With DFT-PBEsol, we obtain for a neutral nitrogen interstitial (N_i) in Hf3GaC2 (P6_3/mmc, no. 194) (36-atom cell, chemical potentials of the pure elements) a defect formation energy of -0.56 eV. With r2SCAN+D3(BJ), we obtain for neutral antisite chlorine on the selenium sublattice (ClSe) (site 3 of 3) in WSe6ICl6 (P-1, no. 2) (28-atom cell, chemical potentials of the pure elements) a defect formation energy of -0.33 eV. Calculations on the neutral oxygen vacancy (VO) (6-fold site) in Na2TlFeO4 (P2/m, no. 10) (32-atom cell, chemical potentials of the pure elements) with DFT-PBEsol yield a defect formation energy of 2.03 eV. With DFT-r2SCAN, we obtain for a neutral Ta interstitial in Cs2TaF2Br4 (C2/m) (36-atom cell, from the pure elements) a defect formation energy of 3.23 eV. Calculations on the neutral aluminum vacancy (VAl) (site 2 of 4) in GaAl7N8 (Fmm2, no. 42) (48-atom cell, chemical potentials of the pure elements) with r2SCAN+D4 yield a defect formation energy of 8.68 eV. With PET-OMat-S+D3(BJ) (machine-learned potential), we obtain for neutral antisite selenium on the sulfur sublattice (SeS) (site 1 of 4) in Sn5S8Se2 (P-3m1, no. 164) (45-atom cell, chemical potentials of the pure elements) a defect formation energy of 0.27 eV. With rev-vdW-DF2, we obtain for a neutral Zn vacancy (next to 2 Zn) in Sr3Zn3Al (P-1) (28-atom cell, from the pure elements) (remark: doubtful: it includes the strain energy of another functional's geometry) a defect formation energy of 0.76 eV. Calculations on the neutral scandium vacancy (VSc) (site 2 of 2) in YScO3 (R3, no. 146) (30-atom cell, chemical potentials of the pure elements) with DFT-HSE06 yield a defect formation energy of 13.56 eV. With DFT-HSE06, we obtain for a neutral O vacancy in Zr4CO (Pnc2) (24-atom cell, from the pure elements) (remark: doubtful: it includes the strain energy of another functional's geometry) a defect formation energy of 5.73 eV. With DFT-HSE06, we obtain for the neutral gallium vacancy (VGa) in Hf2GaN (R3m, no. 160) (28-atom cell, chemical potentials of the pure elements) (remark: doubtful: it includes the strain energy of another functional's geometry) a defect formation energy of 3.28 eV. Calculations on the neutral calcium vacancy (VCa) in Ca6InO8 (Fm-3m, no. 225) (30-atom cell, chemical potentials of the pure elements) with DFT-PBEsol yield a defect formation energy of 9.23 eV. Calculations on the neutral oxygen vacancy (VO) (site 5 of 6) in SnTaNbO6 (Cm, no. 8) (27-atom cell, chemical potentials of the pure elements) with DFT-PBEsol yield a defect formation energy of 5.62 eV. Calculations on the neutral sulfur vacancy (VS) in a sheet of NiTeS (36-atom cell, chemical potentials of the pure elements) with DFT-PBEsol yield a defect formation energy of 0.52 eV. With SevenNet-0 (machine-learned potential), we obtain for the neutral zirconium vacancy (VZr) (site 2 of 2) in HfZr4C5 (C2/m, no. 12) (30-atom cell, chemical potentials of the pure elements) a defect formation energy of 8.16 eV. With PBEsol+D3(BJ), we obtain for a neutral He interstitial in LaAgOSe (P4/nmm) (32-atom cell, from the pure elements) (remark: doubtful: it includes the strain energy of another functional's geometry) a defect formation energy of 0.87 eV. Calculations on a neutral Ni vacancy (next to 4 Al, 4 Cu and 6 Ni) in Ni3CuAl2 (P4/mmm) (24-atom cell, from the pure elements) with DFT-HSE06 (remark: doubtful: it includes the strain energy of another functional's geometry) yield a defect formation energy of 1.05 eV. With DFT-PBEsol, we obtain for the neutral tin vacancy (VSn) in Ti3SnC (Cmcm, no. 63) (30-atom cell, chemical potentials of the pure elements) a defect formation energy of 3.28 eV. With DFT-PBEsol, we obtain for the neutral aluminum vacancy (VAl) (site 2 of 3) in Y2MnPt3Al4 (P-4m2, no. 115) (30-atom cell, chemical potentials of the pure elements) (remark: doubtful: it relaxed to a cell whose proportions differ from the given one's by over 8%) a defect formation energy of 2.34 eV. With OFR2, we obtain for neutral antisite gold on the zirconium sublattice (AuZr) in Zr3RhNiAuZn3 (P3, no. 143) (27-atom cell, chemical potentials of the pure elements) (remark: doubtful: it includes the strain energy of another functional's geometry) a defect formation energy of 1.64 eV. Calculations on the neutral bismuth vacancy (VBi) in Pd6ZnBi (P4/mmm, no. 123) (32-atom cell, chemical potentials of the pure elements) with DFT-r2SCAN yield a defect formation energy of 2.66 eV. Calculations on neutral antisite aluminum on the rhodium sublattice (AlRh) in TiRh4Zn2Al (P4/mmm, no. 123) (32-atom cell, chemical potentials of the pure elements) with r2SCAN+rVV10+SOC yield a defect formation energy of 1.64 eV. With DFT-HSE06, we obtain for a neutral Ge vacancy (next to 4 Ge, 5 Pd and 1 Zr) in ZrPd3Ge3Si (Pm) (32-atom cell, from the pure elements) (remark: doubtful: it includes the strain energy of another functional's geometry) a defect formation energy of 0.56 eV. With DFT-PBEsol, we obtain for the neutral germanium vacancy (VGe) (next to 2 Ge and 2 Si) in Ge2Si3 (I-4m2, no. 119) (in the silicon-rich limit, using a cell of 50 atoms) a defect formation energy of 2.89 eV. Calculations on neutral antisite yttrium on the iridium sublattice (Y_Ir) in Y2VIr3 (R-3m, no. 166) (24-atom cell, chemical potentials of the pure elements) with r2SCAN-L (remark: doubtful: it includes the strain energy of another functional's geometry) yield a defect formation energy of 3.64 eV. Calculations on the neutral iridium vacancy (VIr) in KIrS2 (R-3m, no. 166) (28-atom cell, chemical potentials of the pure elements) with DFT-r2SCAN yield a defect formation energy of 3.03 eV. With DFT-HSE06, we obtain for a neutral K interstitial in KInO2 (R-3m) (28-atom cell, from the pure elements) (remark: doubtful: it includes the strain energy of another functional's geometry) a defect formation energy of 5.30 eV. With DFT (LDA), we obtain for the neutral antimony vacancy (VSb) (site 7 of 7) in In3Ga4Sb7 (P1, no. 1) (28-atom cell, chemical potentials of the pure elements) (remark: doubtful: it includes the strain energy of another functional's geometry) a defect formation energy of 2.82 eV. Calculations on the neutral selenium vacancy (VSe) (4-fold site) in SnZnSe2 (Pmmn, no. 59) (32-atom cell, chemical potentials of the pure elements) with DFT-PBEsol yield a defect formation energy of 2.60 eV. With DFT-r2SCAN, we obtain for the neutral tin vacancy (VSn) (site 1 of 2) in CaSn2Bi2 (Cmcm, no. 63) (30-atom cell, chemical potentials of the pure elements) a defect formation energy of 0.08 eV. With DFT-r2SCAN, we obtain for the neutral boron vacancy (VB) in In2BPAs2 (Imm2, no. 44) (30-atom cell, chemical potentials of the pure elements) a defect formation energy of -0.57 eV. Calculations on the neutral indium vacancy (VIn) (site 7 of 7) in In7GaSe8 (P3m1, no. 156) (48-atom cell, chemical potentials of the pure elements) with HSE06+D3(BJ) (remark: doubtful: it includes the strain energy of another functional's geometry) yield a defect formation energy of 3.08 eV. With PET-MAD-S 1.6 (machine-learned potential), we obtain for a neutral Sc vacancy (next to 3 As and 3 Te) in Sc8As3Te4S (R-3m) (32-atom cell, from the pure elements) a defect formation energy of 2.06 eV.